DFT results

Compound & Functional & Remark & Minimum adatom–Ti distance at the TS of the lowest-barrier hop [Å] & Saddle-point height over the outermost atom of the clean surface, lowest-energy hopping path [Å] & Absolute Hirshfeld spin moment of the adatom at the saddle point of the easiest hop [Bohr magnetons] \\
\hline
Co/Ti(2 ML)/Ta(110) (single adatom, pseudomorphic film) & DFT-PBEsol & functionals disagree on its spin; the added element's arrangement is assumed & 2.17 & 1.58 & 0.00 \\